Calculated properties

## K2AuBr2Cl2 (No. 65)
optB88-vdW results
remark: doubtful: it includes the strain energy of another functional's geometry
excess enthalpy over a mechanical mixture of P4/mmm K2AuBr4 and P4/mmm K2AuCl4: -1.530 meV/atom